Calculated properties

Q: What does r2SCAN ΔSCF on r2SCAN+rVV10 geometries give for a C atom (bonded to 3 H and Ga, and to Ru of the surface; one of 3 alike) of intact adsorbed GaMe3 on bare Ru(0001) (coverage 0.99 per nm²) (remark: not checked against measurements; at best metastable, as a reacted form is lower)?
A: The ΔE_B(C 1s) relative to gas-phase TMGa (C bound to 3 H and Ga), with Φ of the adsorbate-free surface added to the adsorbate's E_B is -1.12 eV, the initial-state part of the C 1s shift (relative to C bonded to 3 H and Ga in gaseous GaMe3, after adding the adsorbate-free surface's work function) is 1.75 eV and the final-state (screening) part of the C 1s shift (relative to C bonded to 3 H and Ga in gaseous GaMe3, after adding the adsorbate-free surface's work function) is -2.87 eV.

Q: What does r2SCAN ΔSCF on r2SCAN+rVV10 geometries give for a C atom (in C2H6InO3; bonded to 3 H and In) of the adsorbed product of the step O-InMe2* + O3 → O-InMe(OOOMe)* (earlier: InMe3 binds at O-H and loses Me as CH4) on SiO2(101) (α-cristobalite, single SiOH: 4.9 nm⁻²) (surface coverage 0.61 nm⁻²) (remark: not checked against measurements; the product may have lower forms)?
A: The C 1s BE shift relative to C coordinated to 3 H and one In in trimethylindium (TMI) vapor is 0.55 eV, the initial-state part of the C 1s shift (relative to C bonded to 3 H and In in gaseous InMe3) is 1.15 eV and the final-state (screening) part of the C 1s shift (relative to C bonded to 3 H and In in gaseous InMe3) is -0.60 eV.

Q: What does r2SCAN ΔSCF give for the silicon–carbon complex (Si_Hf–C_O) in monoclinic hafnium oxide [P21/c, #14] (charge +2, on the O site with 3 Hf at 2.04 to 2.14 Å, atom: C with 2 O at 1.44 to 1.48 Å, 1 Si at 1.84 Å and 1 Hf at 2.41 Å, part of the defect) (remark: such values missed their lab check)?
A: The C 1s binding energy minus that of interstitial carbon in charge state +4 is -6.32 eV, the initial-state component of the C 1s XPS chemical shift, referenced to the carbon interstitial in the +4 charge state is -5.47 eV and the C 1s XPS shift due to final-state effects (referenced to interstitial carbon in the +4 charge state) is -0.85 eV.

Q: What does PBEsol ΔSCF on r2SCAN+rVV10 geometries give for a C atom (bonded to H, N and C; one of 2 alike) of intact adsorbed pyridine on Mo(110), with half a layer of O in threefold hollows (2×1) (coverage 0.89 per nm²) (remark: not checked against measurements)?
A: The core-level C 1s binding-energy shift (relative to C bonded to H, N and C in gaseous pyridine, after adding the adsorbate-free surface's work function) is -1.13 eV.

Task: estimate the PBEsol ΔSCF on r2SCAN+rVV10 geometries result for a C atom (in CH3; bonded to 3 H, and to Al of the surface) of reacted AlMe3 (split into C2H6Al (on O) and CH3 (on Al)) on amorphous Al2O3 surface at a coverage of 7.2 OH per nm² (surface coverage 0.90 nm⁻²) (remark: not checked against measurements; one small patch, and a learned potential made the glass; the surface is metastable, as it has a lower form; other products may be lower).
Answer: C 1s photoelectron binding-energy shift ΔE_b, taking C bonded to 3 H and Al in gaseous (CH3)3Al as zero -1.81 eV

Task: estimate the r2SCAN ΔSCF on r2SCAN+rVV10 geometries result for a C atom (in C6H4N3; bonded to H and 2 C; one of 4 alike) of reacted benzotriazole (split into C6H4N3 (on Zr) and H (on O)) on OH-terminated m-ZrO2(-111) (4.5 bridging OH nm⁻²) (surface coverage 0.75 nm⁻²) (remark: not checked against measurements; other products may be lower).
Answer: core-level C 1s binding-energy shift (relative to C bonded to H and 2 C in gaseous benzotriazole, 1.38 and 1.41 Å from its heavy neighbours) -0.85 eV, initial-state part of the C 1s shift (relative to C bonded to H and 2 C in gaseous benzotriazole, 1.38 and 1.41 Å from its heavy neighbours) 0.18 eV and final-state (screening) part of the C 1s shift (relative to C bonded to H and 2 C in gaseous benzotriazole, 1.38 and 1.41 Å from its heavy neighbours) -1.03 eV

Q: What does r2SCAN ΔSCF on r2SCAN+rVV10 geometries give for a C atom (in CH3AlCl; bonded to 3 H and Al) of the adsorbed product of the step N-H* + AlMe2Cl → N-AlMeCl* + CH4 on β-Si3N4(0001) with 6.0 NH2 and 6.0 NH per nm² (coverage 0.67 per nm²) (remark: not checked against measurements; the product may have lower forms)?
A: The chemical shift of the carbon 1s binding energy relative to carbon bound to 3 H and Al in vapour-phase dimethylaluminium chloride is -2.58 eV, the initial-state part of the C 1s shift (relative to C bonded to 3 H and Al in gaseous AlMe2Cl) is -1.47 eV and the final-state (screening) part of the C 1s shift (relative to C bonded to 3 H and Al in gaseous AlMe2Cl) is -1.11 eV.